{"compound": "Hg3Ge", "space_group": "R-3m", "system": "wavelength: 633, thickness: 10", "method": "PBE, from the optical spectrum", "ħω_p (Drude) [eV]": 4.19}
{"compound": "ZrO(SO4) (zirconyl sulfate)", "space_group": "Cmcm", "method": "r2SCAN+D4", "E_hull (compound itself excluded from the hull) [meV per atom]": 20}
{"compound": "defect chalcopyrite Al2HgTe4", "method": "HSE06", "ΔEf [eV atom⁻¹]": -0.52}
{"compound": "O8S2Th", "space_group": "P4/nnc", "method": "r²SCAN", "atomic volume [Å^3/atom]": 15.0}
{"compound": "AgCs3Ge4", "space_group": "Pmmn", "method": "r²SCAN", "computed volume deformation potential aV of the bandgap [eV]": 0.66, "band gap pressure coefficient [meV per GPa]": -40.4, "computed direct-gap volume deformation potential aV [eV]": 0.55}
{"compound": "Ba5Ca3Nb9O27", "space_group": "R3", "method": "r²SCAN", "magnetic moment [μ_B/atom]": 0.00}
{"compound": "CrF6Zn", "space_group": "R-3", "method": "GGA-PBEsol", "maximum atomic magnetic moment μ_max [Bohr magnetons]": 1.60, "net magnetization [T]": 0.24, "magnitude of the spin polarization at the Fermi level [%]": 100, "energy gain of the FM state over the most stable alternative spin configuration [meV per magnetic atom]": 21}
{"compound": "CuTe2Zr", "space_group": "P-3m1", "method": "r²SCAN", "magnetic moment [μ_B/atom]": 0.00}
{"compound": "BaLiP", "space_group": "P63/mmc", "method": "r2SCAN+rVV10", "crystallographic density Dx [g cm⁻³]": 3.82, "E_hull (compound itself excluded from the hull) [meV per atom]": -41, "E_coh per atom [eV atom⁻¹]": 3.58}
{"compound": "HfSSe2", "space_group": "P21/m", "method": "HSE06+D3", "ΔEf [eV atom⁻¹]": -1.30}
{"compound": "Ga3HHf3Mo2", "space_group": "P63/mcm", "method": "GGA-PBEsol", "PBEsol orientation-averaged coefficient of linear thermal expansion α at 300 K in the full quasiharmonic approximation [×10⁻⁶ K⁻¹]": 10.4, "degree of compensation of positive thermal expansion by NTE modes at T = 300 K, calculated with PBEsol [%]": 0.0}
{"compound": "BaAl(BO3)F2 (BABF)", "space_group": "P-62c", "method": "r2SCAN, of the electrons alone, at long wavelengths", "n": 1.634, "linear birefringence": 0.038}
{"compound": "AlHgMg5Tl3", "space_group": "P4mm", "system": "wavelength: 800, thickness: 10", "method": "GGA-PBE", "CIELAB chroma C*ab": 3, "total solar absorptance of a smooth, flat surface [%]": 14, "daylight transmission through a film of thickness 10 nm [%]": 17, "width of the photon-energy range with indefinite permittivity [eV]": 0.00}
{"compound": "NaLi4N", "space_group": "R-3m", "method": "r²SCAN", "ΔEf [eV atom⁻¹]": -0.27}
{"compound": "Al2LaOs3", "space_group": "P6/mmm", "method": "GGA-PBE", "ΔEf [eV atom⁻¹]": -0.21}
{"compound": "ZnICl", "space_group": "P31", "method": "HSE06", "computed Eg^dir [eV]": 4.41}